Relaxed structures from a DFT study of an adlayer of CH3O on Al/Cu-terminated θ-CuAl2(101)

They can include metastable forms and reference structures, such as a clean host or a free molecule. Learned potentials proposed many of the starting structures, and made any amorphous part.

A slab (Al48C10Cu24H30O10), relaxed in rev-vdW-DF2 with the first 30 atoms held:
122
Lattice="12.0884 0 0 -3.0221 11.6434 0 0 0 25" pbc="T T F"
Al 3.979 2.763 6
Al 10.023 2.763 6
Al 0.957 6.644 6
Al 7.001 6.644 6
Al -2.065 10.525 6
Al 3.979 10.525 6
Cu 0 1.254 6.348
Cu 6.044 1.254 6.348
Cu 3.022 5.135 6.348
Cu 9.066 5.135 6.348
Cu 0 9.016 6.348
Cu 6.044 9.016 6.348
Al 0.957 3.626 6.696
Al 7.001 3.626 6.696
Al 3.979 7.507 6.696
Al 10.023 7.507 6.696
Al 0.957 11.388 6.696
Al 7.001 11.388 6.696
Al 2.065 1.235 7.896
Al 8.11 1.235 7.896
Al -0.957 5.116 7.896
Al 5.088 5.116 7.896
Al 2.065 8.997 7.896
Al 8.11 8.997 7.896
Cu 3.022 3.607 8.244
Cu 9.066 3.607 8.244
Cu 0 7.488 8.244
Cu 6.044 7.488 8.244
Cu 3.022 11.369 8.244
Cu 9.066 11.369 8.244
Al 5.068 2.116 8.533
Al 11.054 2.072 8.534
Al 2.055 5.996 8.592
Al 8.058 5.986 8.619
Al -0.995 9.854 8.627
Al 5.045 9.857 8.624
Al 0.917 3.59 9.569
Al 6.983 3.659 9.706
Al 0.99 11.35 9.722
Al 7.008 11.396 9.679
Al 9.995 7.515 9.755
Al 3.951 7.527 9.87
Cu 3.077 2.046 10.161
Cu 9.052 2.044 10.225
Cu -0.073 5.904 10.211
Cu 9.001 9.925 10.246
Cu 5.926 5.997 10.332
Cu 3.048 9.957 10.327
Al 0.791 0.744 10.371
Al 6.675 0.833 10.411
Al 0.877 8.259 10.407
Al 7.042 8.3 10.43
Al 4.042 4.341 10.483
Al 10.03 4.353 10.49
Al 2.009 5.7 11.554
Al 8.127 5.879 11.574
Al -0.992 9.696 11.617
Cu 8.65 0.212 11.759
Cu 2.731 0.347 11.802
Al 5.1 9.522 11.782
Cu 0.025 4.109 11.92
Cu 9.067 8.178 12.035
Cu 2.661 8.286 11.995
Cu 6.112 4.266 12.084
Al 2.067 2.955 12.224
Al 4.857 2.124 12.333
Al 10.666 2.175 12.272
Al 7.867 2.735 12.291
Al -1.278 6.492 12.346
Al 7.741 10.681 12.331
Al 1.769 10.778 12.408
Al 4.856 6.576 12.608
O 3.006 6.389 13.076
O 11.299 0.643 13.186
O 5.095 8.308 13.269
O 5.254 0.629 13.462
O 9.281 2.619 13.506
O 3.42 2.72 13.497
O 8.188 9.436 13.53
O 2.005 9.5 13.658
O 5.431 5.476 13.882
O -0.708 6.243 13.994
H 0.916 0.026 14.22
H 7.208 0.346 14.158
C 0.084 0.741 14.325
H 0.292 8.51 14.324
H 0.499 1.762 14.367
C 6.202 0.609 14.54
H 1.495 6.071 14.475
C 2.591 6.161 14.453
C 4.995 8.787 14.624
H 7.27 6.103 14.663
C 1.041 9.238 14.675
H 5.618 9.69 14.72
C 9.505 3.19 14.801
H 10.516 3.626 14.833
H 3.073 5.247 14.817
H 3.951 9.05 14.848
C 3.368 2.614 14.921
C 6.355 5.543 14.939
C 8.367 9.295 14.921
H 6.247 1.604 15.011
H 8.772 3.987 14.991
H 0.516 10.167 14.969
H 9.623 6.399 15.127
H 2.912 7.012 15.069
H 11.608 0.54 15.25
H 3.441 1.556 15.224
H 6.659 4.521 15.226
C -1.364 6.463 15.219
H 8.046 8.289 15.24
H 9.431 9.418 15.195
H 2.419 3.031 15.291
H 5.359 8.02 15.319
H 2.869 11.503 15.285
H 4.204 3.181 15.362
H 7.775 10.04 15.483
H 9.408 2.408 15.573
H -1.125 7.461 15.635
H 1.544 8.825 15.568
H 5.904 6.024 15.829
H -1.04 5.709 15.961

A slab (Al48C10Cu24H30O10), relaxed in rev-vdW-DF2 with the first 30 atoms held:
122
Lattice="12.0884 0 0 -3.0221 11.6434 0 0 0 25" pbc="T T F"
Al 3.979 2.763 6
Al 10.023 2.763 6
Al 0.957 6.644 6
Al 7.001 6.644 6
Al -2.065 10.525 6
Al 3.979 10.525 6
Cu 0 1.254 6.348
Cu 6.044 1.254 6.348
Cu 3.022 5.135 6.348
Cu 9.066 5.135 6.348
Cu 0 9.016 6.348
Cu 6.044 9.016 6.348
Al 0.957 3.626 6.696
Al 7.001 3.626 6.696
Al 3.979 7.507 6.696
Al 10.023 7.507 6.696
Al 0.957 11.388 6.696
Al 7.001 11.388 6.696
Al 2.065 1.235 7.896
Al 8.11 1.235 7.896
Al -0.957 5.116 7.896
Al 5.088 5.116 7.896
Al 2.065 8.997 7.896
Al 8.11 8.997 7.896
Cu 3.022 3.607 8.244
Cu 9.066 3.607 8.244
Cu 0 7.488 8.244
Cu 6.044 7.488 8.244
Cu 3.022 11.369 8.244
Cu 9.066 11.369 8.244
Al 5.026 2.079 8.598
Al 11.144 2.112 8.622
Al 2.035 5.982 8.624
Al 8.111 5.998 8.639
Al -1.013 9.848 8.597
Al 5.102 9.883 8.614
Al 6.95 3.607 9.685
Al 4.005 7.514 9.721
Al 0.916 11.362 9.727
Al 0.966 3.655 9.802
Al 10.032 7.524 9.834
Al 7.051 11.398 9.79
Cu 9.061 2.032 10.195
Cu 2.96 2.089 10.225
Cu 5.993 5.984 10.21
Cu 3.04 9.838 10.225
Cu -0.032 5.973 10.29
Cu 9.056 9.858 10.297
Al 6.959 0.567 10.418
Al 3.968 4.433 10.433
Al 9.984 4.394 10.427
Al 0.887 8.38 10.375
Al 6.9 8.384 10.388
Al 1 0.514 10.454
Al 5.085 2.038 11.613
Al 8.079 5.825 11.63
Al 11.193 1.926 11.72
Al 2.079 5.815 11.747
Al 5.076 9.727 11.847
Al -0.873 9.759 11.792
Cu 2.781 8.099 11.891
Cu 8.816 0.374 12.034
Cu -0.255 4.226 12.042
Cu 6.005 4.295 12.018
Cu 8.762 8.102 12.019
Cu 3.051 0.4 12.067
Al 7.995 2.976 12.208
Al 2.1 10.82 12.314
Al 1.859 2.907 12.371
Al -1.256 6.77 12.371
Al 4.841 6.763 12.364
Al 7.854 10.66 12.392
O 11.266 0.673 13.187
O 2.142 4.574 13.214
O -0.832 8.414 13.206
O 5.202 8.401 13.22
O 2.171 1.669 13.608
O 8.502 1.97 13.595
O 5.149 5.502 13.591
O -0.869 5.567 13.642
O 8.186 9.41 13.618
O 2.859 10.336 13.828
H 1.051 8.282 14.106
H 9.56 4.514 14.358
C 0.003 8.51 14.373
C 11.268 1.012 14.581
H 6.696 1.695 14.625
C 2.174 4.936 14.602
C 5.279 8.674 14.626
H 11.211 2.106 14.683
C 10.399 5.139 14.718
H 2.227 6.033 14.68
C 7.782 1.792 14.806
H 6.803 5.826 14.832
H -0.049 9.535 14.769
H 5.366 9.761 14.77
C 2.684 1.665 14.923
C 5.772 5.423 14.859
C 8.727 9.382 14.924
H 0.108 0.65 15.044
H 3.723 2.047 14.957
H 6.166 8.18 15.046
H -2.402 9.925 14.984
H 10.396 0.563 15.082
H 3.064 4.501 15.077
H 1.259 4.586 15.106
H -0.345 7.797 15.135
H 4.368 8.318 15.132
H 5.83 4.365 15.166
H 8.907 8.335 15.221
C 2.551 10.599 15.175
H 2.689 0.629 15.306
H 8.131 0.874 15.306
H 9.976 6.003 15.264
H 1.744 11.346 15.285
H -1.087 4.539 15.423
H 7.951 2.649 15.485
H 2.06 2.278 15.596
H 5.193 5.977 15.618
H 8.025 9.835 15.647
H 2.232 9.675 15.692
H 3.441 10.983 15.706

A slab (Al48C12Cu24H36O12), relaxed in rev-vdW-DF2 with the first 30 atoms held:
132
Lattice="12.0884 0 0 -3.0221 11.6434 0 0 0 25" pbc="T T F"
Al 3.979 2.763 6
Al 10.023 2.763 6
Al 0.957 6.644 6
Al 7.001 6.644 6
Al -2.065 10.525 6
Al 3.979 10.525 6
Cu 0 1.254 6.348
Cu 6.044 1.254 6.348
Cu 3.022 5.135 6.348
Cu 9.066 5.135 6.348
Cu 0 9.016 6.348
Cu 6.044 9.016 6.348
Al 0.957 3.626 6.696
Al 7.001 3.626 6.696
Al 3.979 7.507 6.696
Al 10.023 7.507 6.696
Al 0.957 11.388 6.696
Al 7.001 11.388 6.696
Al 2.065 1.235 7.896
Al 8.11 1.235 7.896
Al -0.957 5.116 7.896
Al 5.088 5.116 7.896
Al 2.065 8.997 7.896
Al 8.11 8.997 7.896
Cu 3.022 3.607 8.244
Cu 9.066 3.607 8.244
Cu 0 7.488 8.244
Cu 6.044 7.488 8.244
Cu 3.022 11.369 8.244
Cu 9.066 11.369 8.244
Al 5.062 2.114 8.582
Al 11.106 2.114 8.582
Al 2.039 5.992 8.607
Al 8.084 5.992 8.607
Al -0.973 9.854 8.569
Al 5.071 9.854 8.569
Al 4.029 7.496 9.743
Al 10.073 7.496 9.743
Al 0.936 11.373 9.685
Al 6.98 11.373 9.685
Al 0.949 3.637 9.831
Al 6.994 3.637 9.831
Cu 3.043 9.805 10.184
Cu 9.088 9.805 10.184
Cu 2.962 2.131 10.277
Cu 9.006 2.131 10.277
Cu 0.019 6.056 10.295
Cu 6.063 6.056 10.295
Al 3.905 4.492 10.372
Al 9.95 4.492 10.372
Al 0.856 8.44 10.38
Al 6.9 8.44 10.38
Al 1.058 0.459 10.481
Al 7.102 0.459 10.481
Al 5.132 1.895 11.508
Al 11.176 1.895 11.508
Al 2.086 5.827 11.793
Al 8.13 5.827 11.793
Al -0.921 9.81 11.781
Al 5.123 9.81 11.781
Cu 2.779 8.116 11.872
Cu 8.824 8.116 11.872
Cu 3.157 0.369 11.992
Cu 9.201 0.369 11.992
Cu -0.314 4.429 11.956
Cu 5.73 4.429 11.956
Al 2.184 10.729 12.353
Al 8.228 10.729 12.353
Al 1.893 2.754 12.502
Al 7.938 2.755 12.502
Al -1.18 6.938 12.478
Al 4.864 6.938 12.478
O 0.068 2.562 13.069
O 6.112 2.562 13.069
O 2.096 4.493 13.179
O 8.14 4.493 13.179
O -0.82 8.623 13.273
O 5.224 8.623 13.273
O 2.761 1.732 13.672
O 8.806 1.733 13.672
O -0.788 5.82 13.814
O 5.256 5.82 13.815
O 2.749 10.848 14.02
O 8.793 10.848 14.02
H 0.964 8.248 14.291
H 7.008 8.248 14.291
C -0.395 2.42 14.44
C 5.65 2.42 14.441
C 0.062 8.876 14.378
C 6.105 8.876 14.378
H 0.361 9.934 14.357
H 6.405 9.934 14.358
H 5.471 1.355 14.641
H 11.515 1.356 14.641
H 4.72 2.99 14.551
H 10.764 2.99 14.55
C 2.228 4.804 14.573
C 8.273 4.804 14.573
H 2.461 5.875 14.675
H 8.505 5.875 14.675
H 3.113 8.951 14.821
H 9.157 8.951 14.821
H 1.624 0.495 14.9
H 7.669 0.495 14.9
C 2.528 1.123 14.93
C 8.572 1.123 14.93
H 3.044 4.211 15.009
H 9.089 4.211 15.008
H 0.368 2.809 15.124
H 6.413 2.809 15.124
H 1.293 4.594 15.105
H 7.337 4.594 15.105
C 2.969 10.007 15.12
C 9.013 10.007 15.12
H 3.394 0.489 15.186
H 9.438 0.489 15.186
C -0.879 5.986 15.217
C 5.166 5.986 15.217
H -0.456 8.666 15.325
H 5.588 8.666 15.325
H -1.694 6.678 15.499
H 4.35 6.678 15.499
H 0.06 6.389 15.635
H 6.104 6.389 15.635
H 2.413 1.884 15.725
H 8.458 1.884 15.725
H -1.076 5.018 15.708
H 4.968 5.017 15.708
H -2.17 10.325 15.672
H 3.874 10.324 15.672
H 2.122 10.052 15.834
H 8.166 10.052 15.834

A slab (Al48C12Cu24H36O12), relaxed in rev-vdW-DF2 with the first 30 atoms held:
132
Lattice="12.0884 0 0 -3.0221 11.6434 0 0 0 25" pbc="T T F"
Al 3.979 2.763 6
Al 10.023 2.763 6
Al 0.957 6.644 6
Al 7.001 6.644 6
Al -2.065 10.525 6
Al 3.979 10.525 6
Cu 0 1.254 6.348
Cu 6.044 1.254 6.348
Cu 3.022 5.135 6.348
Cu 9.066 5.135 6.348
Cu 0 9.016 6.348
Cu 6.044 9.016 6.348
Al 0.957 3.626 6.696
Al 7.001 3.626 6.696
Al 3.979 7.507 6.696
Al 10.023 7.507 6.696
Al 0.957 11.388 6.696
Al 7.001 11.388 6.696
Al 2.065 1.235 7.896
Al 8.11 1.235 7.896
Al -0.957 5.116 7.896
Al 5.088 5.116 7.896
Al 2.065 8.997 7.896
Al 8.11 8.997 7.896
Cu 3.022 3.607 8.244
Cu 9.066 3.607 8.244
Cu 0 7.488 8.244
Cu 6.044 7.488 8.244
Cu 3.022 11.369 8.244
Cu 9.066 11.369 8.244
Al 5.06 2.113 8.564
Al 11.091 2.09 8.582
Al 8.039 5.945 8.575
Al 2.045 5.992 8.597
Al 5.043 9.841 8.567
Al -0.953 9.877 8.573
Al 10.004 7.486 9.65
Al 6.972 11.324 9.647
Al 0.97 3.599 9.75
Al 4.02 7.496 9.7
Al 6.992 3.614 9.84
Al 0.976 11.351 9.754
Cu 9.064 9.799 10.137
Cu 2.978 2.162 10.242
Cu -0.028 5.992 10.213
Cu 3.027 9.789 10.243
Cu 9.032 2.104 10.296
Cu 6.041 6.056 10.294
Al 7.145 0.415 10.437
Al 3.899 4.524 10.374
Al 9.881 4.502 10.375
Al 7.138 8.273 10.429
Al 1.102 0.409 10.491
Al 0.719 8.386 10.453
Al 5.189 1.899 11.448
Al 11.159 1.765 11.549
Cu -0.286 4.282 11.785
Al 1.991 5.745 11.783
Al 8.128 5.922 11.754
Cu 2.748 7.995 11.79
Cu 3.181 0.47 11.922
Cu 9.184 0.224 11.952
Cu 5.734 4.41 11.966
Cu 9.086 8.23 12.004
Al -0.971 9.715 12.026
Al 4.569 10.043 12.321
Al -1.221 6.67 12.368
Al 4.826 6.913 12.413
Al 1.722 10.314 12.433
Al 1.889 2.741 12.486
Al 7.989 2.756 12.504
Al 8.312 10.732 12.451
O 6.16 2.466 13.045
O 0.065 2.54 13.053
O 8.038 4.545 13.127
O 2.085 4.463 13.197
O 5.308 8.565 13.212
O 0.293 9.838 13.572
O 3.192 10.474 13.603
O 2.748 1.697 13.656
O 8.9 1.882 13.737
O 5.233 5.773 13.734
O -0.686 5.949 13.903
H 7.123 8.109 14.136
O 8.69 10.942 14.175
C 6.233 8.739 14.303
H 6.551 9.791 14.335
C 5.663 2.286 14.391
C -0.354 2.523 14.447
H 4.72 2.836 14.496
C 8.246 4.822 14.519
H 0.988 8.092 14.497
H 5.475 1.217 14.566
H 10.862 3.175 14.553
C 2.174 4.826 14.581
H 2.534 5.863 14.645
H 11.486 1.49 14.72
H 8.35 5.909 14.658
C 0.289 8.928 14.678
H -0.723 8.528 14.796
H 1.535 0.51 14.862
C 2.475 1.079 14.902
H 9.163 4.326 14.862
H 9.195 9.031 14.859
C 8.756 1.329 15.022
C 3.263 10.153 14.996
H 3.293 0.381 15.146
H 6.402 2.654 15.113
H 0.465 2.889 15.074
H 2.882 4.157 15.091
H 7.394 4.465 15.114
H 1.189 4.77 15.056
C 5.154 5.885 15.141
H 9.546 0.576 15.187
H 7.781 0.833 15.151
H 3.138 9.068 15.153
C 9.009 10.063 15.222
C -0.961 6.113 15.271
H 5.749 8.471 15.253
H 4.24 10.46 15.396
H 4.365 6.595 15.454
H 10.256 6.77 15.457
H 2.474 10.69 15.544
H 4.921 4.906 15.594
H 6.107 6.237 15.571
H 0.569 9.459 15.604
H 2.41 1.834 15.709
H -1.171 5.138 15.748
H 8.851 2.105 15.809
H -0.093 6.55 15.8
H -2.169 10.397 15.757
H 8.189 10.023 15.967

A slab (Al48C12Cu24H36O12), relaxed in rev-vdW-DF2 with the first 30 atoms held:
132
Lattice="12.0884 0 0 -3.0221 11.6434 0 0 0 25" pbc="T T F"
Al 3.979 2.763 6
Al 10.023 2.763 6
Al 0.957 6.644 6
Al 7.001 6.644 6
Al -2.065 10.525 6
Al 3.979 10.525 6
Cu 0 1.254 6.348
Cu 6.044 1.254 6.348
Cu 3.022 5.135 6.348
Cu 9.066 5.135 6.348
Cu 0 9.016 6.348
Cu 6.044 9.016 6.348
Al 0.957 3.626 6.696
Al 7.001 3.626 6.696
Al 3.979 7.507 6.696
Al 10.023 7.507 6.696
Al 0.957 11.388 6.696
Al 7.001 11.388 6.696
Al 2.065 1.235 7.896
Al 8.11 1.235 7.896
Al -0.957 5.116 7.896
Al 5.088 5.116 7.896
Al 2.065 8.997 7.896
Al 8.11 8.997 7.896
Cu 3.022 3.607 8.244
Cu 9.066 3.607 8.244
Cu 0 7.488 8.244
Cu 6.044 7.488 8.244
Cu 3.022 11.369 8.244
Cu 9.066 11.369 8.244
Al 5.052 2.116 8.604
Al 11.143 2.115 8.614
Al 1.984 5.951 8.582
Al 8.139 6.002 8.611
Al -0.959 9.878 8.641
Al 5.065 9.88 8.58
Al 7.047 3.611 9.731
Al 3.929 7.499 9.654
Al 0.975 3.629 9.824
Al 10.066 7.524 9.796
Al 0.949 11.439 9.804
Al 7.021 11.379 9.832
Cu 9.119 2.138 10.229
Cu 6.051 5.936 10.186
Cu 3.02 2.122 10.316
Cu -0.032 5.926 10.274
Cu 2.928 9.906 10.259
Cu 9.046 9.857 10.301
Al 0.963 0.568 10.395
Al 6.913 0.626 10.354
Al 3.877 4.528 10.373
Al 9.905 4.518 10.428
Al 6.996 8.248 10.428
Al 0.959 8.293 10.449
Al 5.043 9.635 11.482
Al 2.092 5.973 11.688
Al 11.218 1.822 11.823
Al 5.11 2 11.786
Al -0.891 9.729 11.753
Cu 8.785 0.537 11.907
Cu 5.804 4.272 11.872
Al 8.095 5.826 11.873
Cu 8.908 8.072 11.986
Cu 3.019 8.191 12.005
Cu 2.796 0.369 12.07
Cu -0.312 4.14 12.06
Al -1.088 6.794 12.345
Al 4.965 6.769 12.325
Al 1.91 3.027 12.413
Al 7.909 3.034 12.372
Al 7.85 10.425 12.488
Al 1.88 10.695 12.461
O 6.012 10.283 13.019
O 2.154 4.757 13.141
O 11.158 0.462 13.233
O 5.294 0.75 13.21
O -0.758 8.447 13.17
O 8.234 4.611 13.381
O 8.191 1.753 13.607
O -0.69 5.627 13.625
O 2.452 1.967 13.734
O 8.595 9.346 13.711
O 2.326 9.588 13.775
O 5.572 6.737 13.978
C 5.423 10.246 14.334
H 0.791 0.156 14.364
H 4.606 10.977 14.364
C 11.861 0.554 14.482
C 2.178 5.146 14.517
H 5.03 9.238 14.516
C 5.417 1.083 14.597
H 2.068 6.24 14.581
H 7.079 8.251 14.628
C -0.618 8.716 14.565
H 5.391 2.18 14.703
H 6.67 4.316 14.747
C 7.664 4.793 14.693
H -0.388 9.785 14.694
H -0.183 1.61 14.78
C 8.878 1.884 14.838
H 9.691 2.63 14.778
C 8.066 8.68 14.844
C -1.171 5.465 14.943
H 7.538 5.864 14.882
H 6.376 0.719 14.988
H 3.137 4.852 14.967
H 0.202 8.11 14.972
H 9.327 0.925 15.124
C 2.412 2.038 15.144
H 1.351 4.673 15.063
H 9.961 5.99 15.098
H 8.728 7.843 15.124
H -1.545 8.489 15.104
H 6.176 10.497 15.09
H 4.591 0.641 15.168
H 10.761 4.394 15.157
C 2.341 9.512 15.179
C 5.061 6.754 15.279
H 4.05 7.197 15.334
H 8.312 11.623 15.26
H 8.329 4.355 15.447
H 1.496 2.531 15.512
H 3.275 2.6 15.539
H 2.257 8.459 15.502
H 2.441 1.022 15.575
H 8.18 2.186 15.64
H 3.276 9.913 15.606
H 1.507 10.07 15.638
H 5.005 5.732 15.704
H -0.442 5.86 15.676
H 8.004 9.365 15.712
H 5.72 7.344 15.948

A slab (Al48C12Cu24H36O12), relaxed in rev-vdW-DF2 with the first 30 atoms held:
132
Lattice="12.0884 0 0 -3.0221 11.6434 0 0 0 25" pbc="T T F"
Al 3.979 2.763 6
Al 10.023 2.763 6
Al 0.957 6.644 6
Al 7.001 6.644 6
Al -2.065 10.525 6
Al 3.979 10.525 6
Cu 0 1.254 6.348
Cu 6.044 1.254 6.348
Cu 3.022 5.135 6.348
Cu 9.066 5.135 6.348
Cu 0 9.016 6.348
Cu 6.044 9.016 6.348
Al 0.957 3.626 6.696
Al 7.001 3.626 6.696
Al 3.979 7.507 6.696
Al 10.023 7.507 6.696
Al 0.957 11.388 6.696
Al 7.001 11.388 6.696
Al 2.065 1.235 7.896
Al 8.11 1.235 7.896
Al -0.957 5.116 7.896
Al 5.088 5.116 7.896
Al 2.065 8.997 7.896
Al 8.11 8.997 7.896
Cu 3.022 3.607 8.244
Cu 9.066 3.607 8.244
Cu 0 7.488 8.244
Cu 6.044 7.488 8.244
Cu 3.022 11.369 8.244
Cu 9.066 11.369 8.244
Al 5.077 2.116 8.617
Al 11.12 2.115 8.618
Al 2.038 5.987 8.621
Al 8.083 5.988 8.623
Al -0.967 9.882 8.627
Al 5.08 9.881 8.627
Al 0.967 3.638 9.791
Al 7.011 3.639 9.789
Al 3.973 7.537 9.766
Al 10.018 7.539 9.768
Al 0.98 11.41 9.797
Al 7.024 11.409 9.8
Cu 3.018 2.079 10.251
Cu 9.059 2.08 10.253
Cu -0.045 5.965 10.259
Cu 6.001 5.961 10.261
Cu 2.999 9.858 10.275
Cu 9.042 9.858 10.279
Al 0.894 0.596 10.38
Al 6.939 0.595 10.38
Al 3.839 4.492 10.423
Al 9.884 4.491 10.426
Al 0.871 8.365 10.377
Al 6.922 8.358 10.382
Al 5.119 1.931 11.781
Al 11.162 1.943 11.771
Al 2.014 5.828 11.845
Al 8.061 5.827 11.849
Al -0.96 9.712 11.773
Al 5.09 9.708 11.765
Cu 2.748 0.339 12.002
Cu 8.794 0.335 12.002
Cu -0.269 4.217 11.984
Cu 5.765 4.21 11.986
Cu 2.698 8.109 12.002
Cu 8.744 8.111 12.015
Al 1.926 3 12.345
Al 7.952 2.988 12.344
Al -1.264 6.767 12.297
Al 4.776 6.766 12.294
Al 1.805 10.663 12.385
Al 7.864 10.679 12.39
O 5.172 0.663 13.234
O 11.212 0.691 13.233
O -0.947 8.406 13.174
O 5.076 8.409 13.176
O 2.172 4.586 13.349
O 8.21 4.574 13.343
O 2.301 1.75 13.557
O 8.326 1.737 13.557
O -0.804 5.645 13.598
O 5.239 5.648 13.596
O 2.262 9.48 13.63
O 8.36 9.522 13.644
H 0.688 0.3 14.54
H 6.732 0.266 14.545
C 5.776 0.801 14.525
C 11.824 0.843 14.518
H 6.616 7.936 14.482
C -0.401 8.507 14.492
C 5.678 8.507 14.469
H 0.526 7.921 14.55
H -0.073 1.911 14.698
H 5.957 1.868 14.723
C 1.638 4.705 14.675
C 7.679 4.695 14.67
H -0.18 9.563 14.707
H 5.891 9.566 14.682
H 0.724 4.102 14.776
H 6.764 4.094 14.772
C 2.738 1.706 14.894
C 8.771 1.698 14.892
C -1.372 5.47 14.875
C 4.676 5.477 14.876
H 7.433 5.748 14.869
H 1.389 5.757 14.875
H 3.643 2.318 15.047
H 9.672 2.318 15.04
H 4.405 4.42 15.032
H 10.447 4.411 15.027
H 3.768 6.091 15.003
H 9.807 6.081 15
C 2.564 9.339 14.995
C 8.594 9.395 15.025
H 2.977 0.663 15.165
H 9.019 0.658 15.163
H -1.121 8.128 15.23
H 4.997 8.113 15.235
H 2.646 8.266 15.247
H 5.107 0.399 15.3
H 11.158 0.457 15.302
H 8.654 8.325 15.295
H 3.519 9.824 15.253
H -2.548 9.876 15.321
H 8.418 4.349 15.404
H 2.377 4.36 15.409
H 1.958 2.067 15.589
H 7.991 2.054 15.59
H 1.779 9.779 15.638
H 7.785 9.851 15.626
H -0.657 5.76 15.668
H 5.394 5.768 15.665

A slab (Al48C14Cu24H42O14), relaxed in rev-vdW-DF2 with the first 30 atoms held:
142
Lattice="12.0884 0 0 -3.0221 11.6434 0 0 0 25" pbc="T T F"
Al 3.979 2.763 6
Al 10.023 2.763 6
Al 0.957 6.644 6
Al 7.001 6.644 6
Al -2.065 10.525 6
Al 3.979 10.525 6
Cu 0 1.254 6.348
Cu 6.044 1.254 6.348
Cu 3.022 5.135 6.348
Cu 9.066 5.135 6.348
Cu 0 9.016 6.348
Cu 6.044 9.016 6.348
Al 0.957 3.626 6.696
Al 7.001 3.626 6.696
Al 3.979 7.507 6.696
Al 10.023 7.507 6.696
Al 0.957 11.388 6.696
Al 7.001 11.388 6.696
Al 2.065 1.235 7.896
Al 8.11 1.235 7.896
Al -0.957 5.116 7.896
Al 5.088 5.116 7.896
Al 2.065 8.997 7.896
Al 8.11 8.997 7.896
Cu 3.022 3.607 8.244
Cu 9.066 3.607 8.244
Cu 0 7.488 8.244
Cu 6.044 7.488 8.244
Cu 3.022 11.369 8.244
Cu 9.066 11.369 8.244
Al 4.941 1.929 8.532
Al 11.067 1.969 8.514
Al 1.98 5.989 8.456
Al 8.045 6.019 8.502
Al 5.014 9.927 8.516
Al -1.013 9.879 8.584
Al 7.008 3.526 9.554
Al 10.107 7.525 9.554
Al 3.968 7.673 9.58
Al 6.951 11.355 9.679
Al 0.907 11.315 9.802
Al 1.252 3.65 9.929
Cu 11.023 3.759 10.042
Cu 4.782 3.691 10.191
Cu 6.008 5.905 10.242
Cu 8.811 9.603 10.27
Al 7.09 0.41 10.41
Cu 2.998 2.009 10.447
Cu 0.139 5.949 10.353
Al 0.635 8.417 10.415
Cu 2.824 9.77 10.383
Al 0.843 0.327 10.47
Cu 8.938 2.364 10.533
Al 6.514 8.568 10.517
Al 9.104 4.874 10.741
Al 3.349 5.442 10.746
Cu 8.314 7.072 11.09
Al 11.07 1.753 11.588
Cu 2.634 7.652 11.705
Al -1.287 9.665 11.743
Al 5.119 1.42 11.761
Cu 8.972 0.383 11.97
Al 4.764 9.768 12.006
Cu 2.694 0.208 12.064
Al -1.363 6.763 12.173
Al 7.781 10.529 12.331
Al 1.431 10.179 12.519
Al 1.749 2.693 12.568
Al 7.806 2.945 12.643
Al 1.322 5.812 12.56
Al 6.627 6.072 12.573
O 5.991 2.665 12.843
O -0.058 2.468 13.012
O -1.675 8.371 13.065
O 5.169 0.14 13.213
H 4.739 4.214 13.439
O 7.612 4.678 13.392
O 1.934 4.312 13.528
O -0.266 6.045 13.566
O 2.469 1.539 13.762
C 5.183 3.293 13.85
H 9.627 4.928 13.82
O 4.314 9.217 13.782
H 7.108 0.537 13.851
O 8.63 2.19 14.014
O 5.788 6.64 13.998
Al 2.894 8.047 14.01
O 8.301 10.196 13.968
H 4.38 2.6 14.133
O 1.535 9.315 14.228
C 6.122 0.293 14.272
C -0.587 2.662 14.326
H 10.71 3.416 14.295
C 8.643 5.168 14.252
H 8.57 6.266 14.345
C -1.529 8.698 14.449
H 0.836 0.526 14.553
H 6.194 8.945 14.603
H -1.52 9.788 14.555
H 11.066 1.724 14.695
H 5.788 3.542 14.73
C 1.825 0.9 14.849
H -0.587 8.294 14.821
C 5.26 9.469 14.832
H 3.198 11.007 14.83
C 2.507 4.385 14.856
H 3.359 5.076 14.856
H 5.45 10.549 14.893
H 5.798 1.092 14.957
H 0.214 2.981 15.004
C -0.379 5.959 15.002
H 9.705 8.302 15.021
H 2.424 0.041 15.177
H 2.827 3.382 15.159
H 8.56 4.721 15.254
H -0.26 4.92 15.323
H -1.363 6.311 15.332
C 8.07 10.584 15.287
C 8.416 2.14 15.395
C 6.028 6.375 15.361
H 1.061 10.945 15.446
H 7.407 11.467 15.369
H 6.342 5.331 15.546
H 0.4 6.575 15.476
C 1.307 9.881 15.532
H 1.768 4.759 15.575
O 2.991 7.323 15.569
H 8.26 1.099 15.739
H 1.71 1.581 15.715
H 7.536 2.727 15.728
H 6.822 7.033 15.769
H 4.856 9.104 15.789
H 9.02 10.835 15.799
H 9.297 2.532 15.945
H 5.109 6.559 15.935
H 7.61 9.766 15.874
H 0.478 9.36 16.033
H 2.205 9.778 16.159
C 2.79 7.249 16.941
H 1.749 7.498 17.233
H 2.997 6.226 17.311
H 3.459 7.936 17.499
